Relaxed structures from a DFT study of a Ge dangling bond (backed by two Si and one Ge) near the interface of SiO2 on relaxed Si0.25Ge0.75(001)

They can include metastable forms and reference structures, such as a clean host or a free molecule. Learned potentials proposed many of the starting structures, and made any amorphous part.

A reaction's end (Ge70H5O73Si66, net moment 1 μB), relaxed in r2SCAN:
214
Lattice="11.2212 0 0 0 11.2212 0 0.0683 0.5976 30.4881" pbc="T T T"
O 10.578 5.563 0.102
O 11.139 0.318 0.349
O 3.576 11.124 0.441
Ge 6.676 1.177 0.501
Ge 1.673 7.425 0.477
O 5.375 9.3 0.458
Si 4.799 4.819 0.709
Si 6.685 6.38 0.718
Si 0.972 1.486 0.811
Si 10.084 10.373 0.819
Si 9.64 4.493 0.889
Si 5.886 8.369 1.712
Si 2.763 0.377 1.819
Ge 5.67 2.938 1.927
Ge 2.909 5.816 1.863
Ge 8.346 0.188 2.026
Ge 0.1 8.645 1.953
Ge 11.054 3.037 2.105
Ge 8.312 5.749 2.318
Ge 4.173 1.605 3.326
Ge 1.459 4.409 3.324
Ge 4.3 7.264 3.278
Ge 7.048 9.821 3.316
Ge 1.581 10.026 3.31
Ge 9.862 7.273 3.413
Ge 9.711 1.597 3.513
Ge 7.013 4.194 3.585
Ge 0.037 0.137 4.741
Si 2.915 8.622 4.738
Ge 5.587 11.306 4.683
Si 2.827 3.009 4.75
Ge 5.568 5.747 4.786
Ge 0.031 5.786 4.769
Si 8.478 8.614 4.817
Si 8.437 2.941 4.984
Ge 1.434 1.599 6.127
Ge 1.472 7.224 6.116
Ge 7.062 7.171 6.137
Si 4.229 9.974 6.149
Ge 6.994 1.488 6.183
Si 4.173 4.365 6.167
Si 9.86 4.383 6.195
Si 9.854 9.982 6.165
Ge 2.845 0.16 7.535
Ge 5.586 2.961 7.545
Ge 5.631 8.595 7.535
Ge 0.024 2.985 7.564
Ge 2.817 5.774 7.557
Ge 8.459 5.768 7.569
Ge 0.027 8.596 7.551
Ge 8.459 11.346 7.575
Ge 4.202 1.579 9.004
Ge 9.832 1.577 8.99
Ge 7.048 4.336 8.97
Ge 1.434 4.361 8.997
Ge 4.22 7.198 8.968
Ge 9.829 7.199 8.998
Ge 1.45 9.978 8.986
Ge 7.05 9.954 8.995
Si 2.838 2.994 10.39
Si 8.457 2.975 10.377
Ge 11.211 5.741 10.395
Ge 5.611 5.754 10.364
Si 2.852 8.594 10.377
Si 8.431 8.59 10.39
Ge 5.634 11.38 10.402
Ge 11.239 11.373 10.404
Si 4.211 4.369 11.748
Ge 1.444 7.169 11.738
Si 9.804 9.963 11.737
Ge 1.454 1.608 11.784
Ge 7.074 1.601 11.794
Si 9.809 4.332 11.768
Ge 7.026 7.181 11.761
Si 4.234 9.964 11.751
Ge 8.416 5.726 13.142
Ge 11.174 8.54 13.085
Ge 2.889 11.384 13.147
Ge 11.236 3.011 13.198
Ge 5.626 3.057 13.169
Ge 2.831 5.731 13.166
Ge 5.585 8.573 13.181
Ge 8.492 11.378 13.185
Ge 1.38 9.952 14.416
Ge 4.309 1.596 14.585
Ge 9.861 1.605 14.642
Ge 9.827 7.086 14.556
Ge 4.141 7.181 14.624
Ge 7.084 9.928 14.562
Ge 1.445 4.372 14.669
Ge 6.986 4.465 14.676
Si 8.515 8.547 15.925
Si 2.661 8.582 15.9
Si 8.398 3 15.967
Ge 0.099 11.346 15.963
Ge 5.74 11.36 15.992
Ge 11.239 5.802 16.131
Ge 5.581 5.945 16.146
Si 2.718 2.996 16.254
Ge 3.785 10.326 17.036
Si 2.07 0.807 17.148
Si 10.322 9.513 17.111
Si 0.839 7.825 17.243
Si 7.207 1.527 17.33
H 1.708 3.519 17.281
Si 4.318 4.34 17.427
Si 7.074 7.417 17.425
Ge 9.838 4.193 17.502
O 10.805 2.784 18.075
O 8.392 0.849 18.265
O 7.761 6.305 18.389
Si 5.591 2.684 18.547
O 6.506 8.572 18.463
H 4.004 9.959 18.498
O 3.425 5.104 18.627
O 9.905 9.927 18.656
O 1.905 0.791 18.812
H 0.1 2.985 18.864
O 1.053 7.701 18.893
O 4.394 1.652 19.011
Si 8.88 5.535 19.26
Si 9.02 11.078 19.375
O 0.926 5.218 19.649
Si 2.957 1.595 19.745
Si 2.423 4.631 19.808
O 9.975 6.624 19.777
O 2.273 3.044 19.892
O 6.316 3.184 19.91
Si 0.356 6.709 19.966
Si 6.669 9.164 19.965
O 7.734 10.37 20.075
O 9.982 0.623 20.455
O 5.223 9.692 20.508
O 8.16 4.9 20.573
Si 6.726 4.276 21.009
O 7.149 7.992 20.999
O 5.563 5.397 21.056
O 3.219 1.001 21.209
O 2.962 5.118 21.243
O 3.977 7.503 21.281
O 0.697 7.159 21.475
Si 4.224 5.973 21.739
Si 4.43 8.986 21.744
Si 10.57 11.469 21.929
O 3.138 9.825 22.209
O 10.061 9.955 22.151
O 0.962 11.455 22.175
O 6.862 3.496 22.403
Si 2.569 11.341 22.385
Si 6.947 7.978 22.61
O 5.549 8.77 22.927
O 9.919 1.247 23.016
Si 0.525 6.911 23.06
O 6.912 6.461 23.155
O 11.033 5.496 23.376
O 4.254 5.846 23.351
O 8.163 8.666 23.374
Si 9.678 9.149 23.485
O 10.776 8.011 23.713
O 3.097 0.639 23.825
O 1.949 7.003 23.801
Si 6.581 3.047 23.923
O 5.194 2.24 24.067
Si 9.338 1.959 24.342
O 9.842 3.471 24.336
O 7.725 1.992 24.354
Si 3.218 6.312 24.508
Si 10.145 5.005 24.637
Si 7.186 5.923 24.665
O 6.594 4.415 24.814
O 8.789 5.862 24.843
O 9.683 10.091 24.762
Si 4.086 1.384 24.875
O 2.79 5.012 25.35
O 3.925 7.394 25.471
O 9.836 1.234 25.704
O 3.188 2.437 25.7
O 6.527 6.992 25.703
O 4.773 11.587 25.948
O 10.99 5.137 26.002
Si 10.242 10.918 25.99
O 0.634 10.783 26.108
Si 3.221 3.878 26.407
Si 5.2 7.598 26.448
O 5.239 9.165 26.873
O 4.664 4.199 27.055
Si 4.523 10.59 27.216
O 9.592 10.301 27.341
O 2.916 10.435 27.374
Si 1.435 11.03 27.501
O 2.198 3.851 27.632
Si 10.741 5.08 27.589
O 1.336 1.382 27.815
O 5.026 6.717 27.797
O 9.236 5.587 27.936
O 10.95 3.562 28.157
Si 5.248 5.161 28.209
O 6.81 4.754 28.327
O 0.588 6.101 28.269
Si 1.186 2.872 28.396
Si 10.303 9.756 28.687
O 0.643 10.229 28.668
O 5.049 11.177 28.652
O 10.341 8.158 28.866
Si 8.079 5.432 29.053
Si 0.182 7.085 29.497
O 4.525 4.956 29.642
H 7.429 2.324 29.744
O 7.541 6.832 29.723
O 9.493 10.396 29.925
O 1.573 2.845 29.957
O 8.676 4.477 30.24
Si 5.103 11.344 30.289
H 2.746 9.046 30.437

A reaction's end (Ge70H5O73Si66, net moment 1 μB), relaxed in r2SCAN:
214
Lattice="11.2212 0 0 0 11.2212 0 0.0683 0.5976 30.4881" pbc="T T T"
O 10.58 5.561 0.103
O 11.141 0.317 0.352
O 3.575 11.125 0.443
Ge 6.678 1.174 0.504
Ge 1.675 7.424 0.481
O 5.373 9.298 0.464
Si 4.799 4.816 0.713
Si 6.684 6.379 0.721
Si 0.973 1.487 0.813
Si 10.086 10.373 0.825
Si 9.64 4.492 0.889
Si 5.886 8.368 1.717
Si 2.763 0.377 1.821
Ge 5.674 2.935 1.929
Ge 2.91 5.813 1.866
Ge 8.347 0.186 2.031
Ge 0.103 8.644 1.956
Ge 11.053 3.036 2.106
Ge 8.313 5.748 2.319
Ge 4.177 1.601 3.328
Ge 1.459 4.405 3.327
Ge 4.302 7.26 3.281
Ge 7.05 9.818 3.32
Ge 1.584 10.024 3.312
Ge 9.865 7.27 3.416
Ge 9.714 1.595 3.515
Ge 7.017 4.191 3.587
Ge 0.04 0.135 4.742
Si 2.918 8.62 4.74
Ge 5.59 11.302 4.686
Si 2.83 3.004 4.751
Ge 5.571 5.743 4.787
Ge 0.032 5.782 4.772
Si 8.48 8.61 4.82
Si 8.441 2.938 4.985
Ge 1.44 1.593 6.128
Ge 1.477 7.219 6.116
Ge 7.064 7.166 6.139
Ge 7.001 1.483 6.183
Si 4.177 4.36 6.167
Si 9.862 4.379 6.199
Si 4.232 9.968 6.153
Si 9.858 9.979 6.164
Ge 2.847 0.152 7.54
Ge 5.591 2.954 7.54
Ge 0.03 8.591 7.547
Ge 5.636 8.59 7.539
Ge 0.033 2.982 7.562
Ge 2.824 5.771 7.558
Ge 8.457 5.761 7.574
Ge 8.465 11.341 7.576
Ge 4.212 1.571 9
Ge 9.845 1.574 8.983
Ge 7.042 4.327 8.976
Ge 1.442 4.36 8.998
Ge 4.226 7.19 8.975
Ge 9.83 7.199 8.992
Ge 7.055 9.949 8.997
Ge 1.455 9.961 8.99
Si 2.855 2.99 10.38
Si 8.466 2.965 10.367
Ge 5.606 5.746 10.381
Ge 11.216 5.749 10.384
Si 2.861 8.579 10.389
Si 8.435 8.583 10.391
Ge 5.64 11.371 10.402
Ge 11.242 11.361 10.396
Si 9.813 4.341 11.743
Si 9.804 9.96 11.737
Ge 1.481 1.589 11.756
Ge 7.091 1.593 11.782
Si 4.202 4.356 11.774
Ge 1.447 7.151 11.756
Ge 7.032 7.172 11.77
Si 4.24 9.954 11.757
Ge 11.234 2.986 13.123
Ge 8.438 5.727 13.149
Ge 11.191 8.555 13.083
Ge 2.914 11.387 13.149
Ge 5.67 3.054 13.151
Ge 2.787 5.685 13.215
Ge 5.577 8.55 13.19
Ge 8.479 11.354 13.186
Ge 1.397 9.966 14.422
Ge 4.378 1.592 14.569
Ge 9.859 1.606 14.608
Ge 9.851 7.104 14.554
Ge 4.116 7.161 14.646
Ge 7.086 9.9 14.579
Ge 7.005 4.465 14.681
Ge 1.294 4.162 14.928
H 0.308 3.186 15.76
Si 8.534 8.544 15.935
Si 2.674 8.608 15.92
Si 8.435 3.018 15.975
Ge 0.118 11.385 15.953
Ge 5.771 11.351 15.995
Si 2.982 2.846 16.079
Ge 5.585 5.938 16.149
Ge 11.222 5.886 16.198
Ge 3.784 10.373 17.039
Si 10.331 9.559 17.112
Si 2.076 0.877 17.154
Si 7.216 1.551 17.329
Si 0.852 7.892 17.276
Si 4.311 4.317 17.407
Si 7.083 7.412 17.436
Ge 9.856 4.237 17.531
O 10.97 2.918 18.063
O 8.402 0.906 18.293
O 7.747 6.293 18.411
O 3.308 5.077 18.515
O 6.516 8.575 18.467
H 4.007 9.997 18.5
Si 5.598 2.705 18.561
O 9.904 9.968 18.654
O 1.918 0.804 18.818
O 1.054 7.749 18.927
H 0.05 3.038 18.97
O 4.404 1.689 19.064
Si 8.881 5.556 19.295
Si 9.018 11.107 19.384
O 0.89 5.253 19.658
Si 2.949 1.623 19.76
Si 2.38 4.646 19.77
O 9.96 6.676 19.789
O 2.236 3.061 19.879
O 6.371 3.215 19.894
Si 0.342 6.751 19.983
Si 6.672 9.177 19.966
O 7.731 10.389 20.071
O 9.981 0.642 20.472
O 5.226 9.71 20.504
O 8.175 4.937 20.625
Si 6.737 4.298 21.018
O 5.564 5.412 21.039
O 7.15 8.011 21.007
O 3.193 1.041 21.232
O 2.971 5.145 21.177
O 3.98 7.523 21.273
O 0.69 7.184 21.494
Si 4.222 5.988 21.714
Si 4.429 9.005 21.738
Si 10.561 11.475 21.946
O 3.134 9.843 22.196
O 10.048 9.96 22.16
O 0.95 11.457 22.196
O 6.838 3.506 22.409
Si 2.559 11.354 22.395
Si 6.938 7.992 22.617
O 5.541 8.79 22.927
O 9.907 1.25 23.032
Si 0.516 6.924 23.076
O 6.889 6.475 23.162
O 4.228 5.837 23.324
O 11.028 5.505 23.378
O 8.153 8.672 23.389
Si 9.668 9.157 23.497
O 10.764 8.02 23.732
O 3.093 0.635 23.839
O 1.94 7.011 23.817
Si 6.567 3.059 23.931
O 5.184 2.246 24.077
O 9.844 3.476 24.344
O 7.715 2.01 24.363
Si 9.328 1.968 24.356
Si 3.215 6.308 24.5
Si 10.141 5.011 24.639
Si 7.179 5.933 24.668
O 6.579 4.429 24.818
O 8.782 5.865 24.836
O 9.671 10.105 24.769
Si 4.081 1.385 24.886
O 2.796 5.009 25.347
O 3.937 7.387 25.456
O 9.82 1.243 25.72
O 3.179 2.433 25.71
O 6.534 7.001 25.715
O 10.985 5.149 26.003
Si 10.231 10.927 26
O 4.775 11.589 25.956
O 0.624 10.793 26.113
Si 3.218 3.878 26.41
Si 5.197 7.597 26.45
O 5.227 9.163 26.877
O 4.662 4.192 27.06
Si 4.518 10.591 27.221
O 9.586 10.303 27.349
O 2.91 10.443 27.375
Si 1.428 11.038 27.504
O 2.192 3.86 27.633
Si 10.738 5.088 27.591
O 1.33 1.389 27.82
O 5.014 6.713 27.795
O 9.233 5.594 27.937
O 10.946 3.569 28.158
Si 5.244 5.159 28.211
O 6.808 4.758 28.326
O 0.587 6.108 28.269
Si 1.182 2.879 28.399
Si 10.3 9.758 28.694
O 0.64 10.233 28.67
O 5.047 11.173 28.657
O 10.339 8.16 28.873
Si 8.076 5.436 29.054
Si 0.182 7.087 29.501
O 4.525 4.954 29.645
H 7.432 2.319 29.746
O 7.537 6.834 29.726
O 9.491 10.398 29.932
O 1.57 2.85 29.959
O 8.675 4.479 30.239
Si 5.103 11.343 30.294
H 2.749 9.044 30.441

A reaction's end (Ge70H5O73Si66, net moment 1 μB), relaxed in r2SCAN:
214
Lattice="11.2212 0 0 0 11.2212 0 0.0683 0.5976 30.4881" pbc="T T T"
O 10.602 5.542 0.108
O 11.149 0.321 0.352
O 3.582 11.129 0.441
Ge 6.684 1.178 0.5
Ge 1.684 7.423 0.481
O 5.381 9.304 0.458
Si 4.805 4.822 0.714
Si 6.69 6.384 0.723
Si 0.979 1.49 0.821
Si 10.092 10.378 0.822
Si 9.646 4.489 0.894
Si 5.892 8.375 1.714
Si 2.772 0.38 1.821
Ge 5.681 2.94 1.927
Ge 2.917 5.817 1.87
Ge 8.353 0.191 2.03
Ge 0.11 8.648 1.953
Ge 11.057 3.035 2.117
Ge 8.322 5.755 2.318
Ge 4.185 1.608 3.328
Ge 1.466 4.41 3.33
Ge 4.309 7.267 3.282
Ge 7.057 9.824 3.319
Ge 1.591 10.027 3.312
Ge 9.873 7.276 3.416
Ge 9.717 1.595 3.523
Ge 7.025 4.197 3.586
Ge 0.048 0.137 4.746
Si 2.925 8.626 4.742
Ge 5.598 11.311 4.687
Si 2.84 3.011 4.753
Ge 5.581 5.75 4.787
Ge 0.041 5.79 4.774
Si 8.489 8.616 4.82
Si 8.446 2.944 4.989
Ge 1.448 1.6 6.129
Ge 1.484 7.228 6.121
Ge 7.074 7.172 6.139
Ge 7.006 1.492 6.189
Si 4.187 4.368 6.17
Si 9.871 4.386 6.199
Si 4.24 9.977 6.153
Si 9.866 9.983 6.169
Ge 2.857 0.162 7.541
Ge 5.645 8.598 7.534
Ge 0.04 2.989 7.564
Ge 5.599 2.965 7.551
Ge 2.832 5.778 7.56
Ge 8.471 5.77 7.575
Ge 0.04 8.599 7.558
Ge 8.474 11.349 7.578
Ge 4.214 1.583 9.008
Ge 9.852 1.582 8.987
Ge 7.061 4.338 8.98
Ge 1.45 4.365 8.999
Ge 4.235 7.202 8.972
Ge 9.844 7.201 9.002
Ge 1.464 9.98 8.996
Ge 7.063 9.955 8.995
Si 2.853 3.001 10.394
Si 8.481 2.975 10.377
Ge 11.229 5.745 10.399
Ge 5.622 5.758 10.372
Si 2.868 8.592 10.386
Si 8.446 8.592 10.389
Ge 0.035 11.384 10.409
Ge 5.648 11.38 10.398
Si 9.816 9.97 11.732
Ge 1.474 1.618 11.796
Ge 7.093 1.602 11.779
Si 9.835 4.333 11.771
Si 4.22 4.375 11.76
Ge 1.465 7.164 11.752
Ge 7.041 7.185 11.766
Si 4.248 9.968 11.753
Ge 5.664 3.057 13.146
Ge 8.442 5.728 13.138
Ge 11.193 8.555 13.076
Ge 2.917 11.393 13.15
Ge 0.032 3.018 13.216
Ge 2.838 5.724 13.201
Ge 5.597 8.578 13.184
Ge 8.493 11.37 13.175
Ge 1.401 9.962 14.416
Ge 9.849 7.101 14.543
Ge 4.35 1.618 14.574
Ge 9.853 1.603 14.624
Ge 4.157 7.191 14.636
Ge 7.093 9.928 14.573
Ge 1.457 4.357 14.727
Ge 7.02 4.456 14.664
Si 8.515 8.532 15.923
Si 2.676 8.602 15.917
Ge 0.089 11.355 15.947
Si 2.895 2.887 16.043
Si 8.447 3.015 15.983
Ge 5.767 11.377 15.993
Ge 11.253 5.832 16.143
Ge 5.607 5.922 16.124
Ge 3.777 10.384 17.026
Si 2.045 0.873 17.117
Si 10.314 9.517 17.096
Si 7.234 1.55 17.343
Si 0.842 7.861 17.26
Si 4.327 4.293 17.356
Si 7.081 7.389 17.433
Ge 9.893 4.239 17.465
O 8.441 0.897 18.288
O 7.766 6.322 18.434
O 6.47 8.552 18.443
Si 5.572 2.665 18.541
O 3.434 5.092 18.525
H 3.973 10.034 18.497
O 9.889 9.919 18.646
O 1.858 0.818 18.782
O 1.009 7.788 18.916
O 4.366 1.628 18.979
Si 8.901 5.497 19.254
Si 8.997 11.052 19.369
O 0.998 5.3 19.546
Si 2.925 1.614 19.708
Si 2.453 4.66 19.733
O 2.252 3.075 19.79
O 9.983 6.589 19.794
O 6.207 3.198 19.932
Si 6.631 9.149 19.943
Si 0.36 6.728 19.96
O 7.688 10.368 20.031
H 0.134 3.175 20.171
O 9.946 0.591 20.474
H 9.999 2.568 20.473
O 8.12 4.87 20.534
O 5.189 9.685 20.483
O 10.502 3.386 20.565
Si 6.69 4.295 20.999
O 7.127 8.005 20.997
O 5.57 5.459 21.054
O 3.157 1.052 21.19
O 2.996 5.094 21.18
O 3.92 7.516 21.277
O 0.714 7.125 21.481
Si 4.209 5.989 21.723
Si 4.394 8.996 21.727
Si 10.546 11.441 21.956
O 10.069 9.916 22.149
O 3.114 9.86 22.18
O 0.933 11.47 22.189
O 6.822 3.519 22.399
Si 2.544 11.371 22.373
Si 6.917 7.997 22.608
O 5.51 8.779 22.911
O 9.854 1.196 23.032
Si 0.512 6.87 23.061
O 6.898 6.486 23.164
O 4.216 5.844 23.331
O 11.058 5.442 23.386
O 8.118 8.714 23.372
Si 9.658 9.116 23.482
O 10.708 7.935 23.687
O 3.082 0.659 23.812
O 1.923 7.012 23.826
Si 6.55 3.07 23.919
O 5.165 2.259 24.068
Si 9.3 1.939 24.355
O 7.69 2.013 24.353
O 9.852 3.431 24.365
Si 3.204 6.316 24.507
Si 10.149 4.972 24.636
Si 7.185 5.931 24.665
O 6.564 4.435 24.813
O 8.788 5.831 24.821
O 9.72 10.042 24.767
Si 4.066 1.394 24.875
O 2.792 5.018 25.361
O 3.938 7.396 25.455
O 9.773 1.193 25.713
O 3.168 2.438 25.71
O 6.543 7.003 25.713
O 4.755 11.588 25.94
O 10.981 5.127 26.007
Si 10.23 10.893 25.998
O 0.625 10.806 26.122
Si 3.214 3.881 26.416
Si 5.203 7.601 26.445
O 5.231 9.168 26.872
O 4.66 4.189 27.066
Si 4.515 10.594 27.214
O 9.587 10.264 27.345
O 2.909 10.441 27.382
Si 1.428 11.039 27.515
O 2.192 3.859 27.641
Si 10.738 5.082 27.594
O 1.335 1.387 27.842
O 5.019 6.714 27.789
O 9.235 5.592 27.941
O 10.947 3.567 28.174
Si 5.246 5.162 28.211
O 6.809 4.758 28.33
O 0.587 6.109 28.263
Si 1.185 2.881 28.412
O 5.049 11.18 28.649
Si 10.3 9.746 28.7
O 0.638 10.224 28.673
O 10.337 8.151 28.9
Si 8.078 5.436 29.057
Si 0.191 7.078 29.506
O 4.526 4.965 29.646
H 7.441 2.324 29.744
O 7.541 6.836 29.727
O 9.493 10.406 29.929
O 1.577 2.861 29.972
O 8.676 4.481 30.244
Si 5.108 11.347 30.286
H 2.756 9.043 30.437

A reaction's end (Ge70H5O73Si66, net moment 1 μB), relaxed in r2SCAN:
214
Lattice="11.2212 0 0 0 11.2212 0 0.0683 0.5976 30.4881" pbc="T T T"
O 10.592 5.555 0.104
O 11.146 0.327 0.349
O 3.577 11.129 0.445
Ge 6.68 1.18 0.502
Ge 1.681 7.432 0.478
O 5.373 9.302 0.473
Si 4.803 4.823 0.714
Si 6.688 6.385 0.722
Si 0.978 1.494 0.818
Si 10.09 10.383 0.821
Si 9.643 4.494 0.891
Si 5.892 8.372 1.723
Si 2.767 0.384 1.824
Ge 5.679 2.943 1.929
Ge 2.915 5.824 1.864
Ge 8.351 0.195 2.029
Ge 0.107 8.654 1.953
Ge 11.056 3.041 2.112
Ge 8.319 5.756 2.318
Ge 4.182 1.612 3.327
Ge 1.463 4.419 3.324
Ge 4.305 7.268 3.284
Ge 7.056 9.828 3.32
Ge 1.587 10.032 3.314
Ge 9.869 7.281 3.412
Ge 9.716 1.601 3.52
Ge 7.021 4.2 3.587
Ge 0.044 0.144 4.747
Ge 5.595 0.093 4.685
Si 2.836 3.021 4.744
Si 2.921 8.629 4.742
Ge 0.037 5.795 4.769
Ge 5.576 5.753 4.789
Si 8.487 8.621 4.818
Si 8.443 2.949 4.988
Ge 1.446 1.615 6.12
Ge 1.477 7.232 6.119
Ge 7.07 7.179 6.136
Ge 7 1.496 6.187
Si 4.181 4.371 6.169
Si 9.867 4.393 6.197
Si 4.236 9.982 6.151
Si 9.86 9.988 6.168
Ge 2.854 0.178 7.529
Ge 5.593 2.969 7.55
Ge 5.641 8.603 7.533
Ge 0.038 2.997 7.559
Ge 2.824 5.781 7.556
Ge 8.465 5.777 7.571
Ge 0.033 8.604 7.555
Ge 8.465 11.352 7.577
Ge 4.212 1.585 9.009
Ge 9.847 1.589 8.976
Ge 7.055 4.346 8.975
Ge 1.442 4.372 9.001
Ge 4.227 7.206 8.964
Ge 9.834 7.206 9.002
Ge 1.455 10.003 8.975
Ge 7.055 9.96 8.999
Si 2.844 2.999 10.391
Si 8.481 2.982 10.364
Ge 5.609 5.759 10.368
Ge 11.221 5.755 10.4
Si 2.863 8.624 10.35
Si 8.435 8.595 10.394
Ge 5.648 11.388 10.408
Ge 11.239 11.386 10.402
Ge 1.456 7.218 11.706
Si 4.232 9.975 11.748
Si 9.803 9.976 11.74
Ge 1.456 1.615 11.787
Ge 7.109 1.616 11.781
Si 9.821 4.335 11.771
Si 4.211 4.367 11.758
Ge 7.024 7.188 11.764
Ge 8.413 5.721 13.135
Ge 2.823 5.77 13.128
Ge 11.184 8.562 13.073
Ge 2.882 11.383 13.143
Ge 11.238 3.008 13.213
Ge 5.66 3.052 13.151
Ge 5.58 8.583 13.183
Ge 8.493 11.38 13.194
Ge 1.387 9.953 14.435
Ge 9.826 7.1 14.527
Ge 4.333 1.596 14.552
Ge 1.43 4.444 14.63
Ge 4.139 7.174 14.616
Ge 7.063 9.943 14.581
Ge 9.862 1.599 14.667
Ge 6.985 4.466 14.683
Si 3.089 3.208 15.77
Si 8.496 8.528 15.905
Si 2.65 8.551 15.901
Si 8.389 2.992 15.981
Ge 0.054 11.286 15.991
Ge 5.709 11.367 16.019
Ge 11.216 5.823 16.115
Ge 5.59 5.966 16.151
H 2.325 1.968 16.95
Si 10.273 9.469 17.113
Ge 3.775 10.255 17.078
Si 0.816 7.813 17.251
Si 1.921 0.528 17.405
Si 7.185 1.534 17.358
Si 4.31 4.355 17.375
Si 7.088 7.403 17.414
Ge 9.872 4.187 17.47
O 11 2.859 17.939
O 8.381 0.874 18.301
O 7.778 6.266 18.352
Si 5.507 2.655 18.535
O 3.295 5.065 18.505
O 6.55 8.56 18.465
H 4.069 9.808 18.503
O 9.865 9.913 18.654
H 0.171 3.008 18.807
O 1.022 7.67 18.901
O 4.312 1.605 18.976
O 1.861 0.562 19.07
Si 8.879 5.492 19.242
Si 9.007 11.073 19.389
Si 2.377 4.582 19.746
O 0.883 5.184 19.66
Si 2.923 1.551 19.803
O 2.196 2.992 19.781
O 9.944 6.589 19.807
O 6.153 3.189 19.925
Si 0.329 6.68 19.978
Si 6.68 9.149 19.969
O 7.723 10.373 20.099
O 9.989 0.611 20.458
O 8.125 4.817 20.515
O 5.221 9.662 20.489
Si 6.671 4.272 20.986
O 5.577 5.463 21.034
O 7.157 7.979 21.002
O 2.998 5.046 21.154
O 3.252 1.117 21.312
O 3.905 7.5 21.261
O 0.693 7.124 21.483
Si 4.197 5.968 21.694
Si 4.406 8.972 21.719
Si 10.582 11.463 21.933
O 3.14 9.857 22.168
O 10.087 9.944 22.157
O 0.974 11.476 22.177
O 6.799 3.507 22.388
Si 2.579 11.366 22.412
Si 6.934 7.971 22.61
O 5.517 8.736 22.906
O 9.917 1.232 23.02
Si 0.505 6.884 23.067
O 6.916 6.46 23.168
O 4.21 5.824 23.304
O 11.03 5.461 23.382
O 8.134 8.699 23.365
Si 9.665 9.139 23.481
O 10.729 7.968 23.701
O 1.924 6.993 23.817
O 3.09 0.599 23.879
Si 6.554 3.048 23.911
O 5.172 2.236 24.078
Si 9.317 1.944 24.339
O 7.706 1.99 24.314
O 9.835 3.45 24.356
Si 3.21 6.296 24.491
Si 10.142 4.983 24.649
Si 7.186 5.914 24.675
O 6.582 4.41 24.811
O 9.695 10.065 24.767
Si 4.083 1.373 24.903
O 8.787 5.843 24.854
O 2.804 4.996 25.343
O 3.938 7.377 25.439
O 9.787 1.212 25.706
O 3.179 2.421 25.725
O 6.531 6.984 25.715
O 10.991 5.127 26.009
Si 10.228 10.908 25.996
O 4.793 11.587 25.971
O 0.623 10.804 26.115
Si 3.22 3.87 26.415
Si 5.192 7.587 26.443
O 5.22 9.153 26.873
O 4.664 4.181 27.066
Si 4.52 10.583 27.228
O 9.585 10.284 27.345
O 2.91 10.447 27.372
Si 1.428 11.042 27.506
O 2.191 3.862 27.635
Si 10.742 5.086 27.598
O 1.331 1.391 27.832
O 5.003 6.705 27.788
O 9.237 5.595 27.94
O 10.949 3.571 28.176
Si 5.245 5.156 28.212
O 6.811 4.764 28.325
O 0.589 6.114 28.266
Si 1.186 2.882 28.409
Si 10.3 9.755 28.696
O 0.64 10.23 28.668
O 5.049 11.16 28.664
O 10.337 8.159 28.887
Si 8.078 5.441 29.055
Si 0.187 7.088 29.504
O 4.528 4.955 29.648
H 7.43 2.323 29.742
O 7.538 6.84 29.724
O 9.494 10.408 29.928
O 1.582 2.859 29.967
O 8.674 4.485 30.242
Si 5.104 11.344 30.299
H 2.752 9.052 30.433
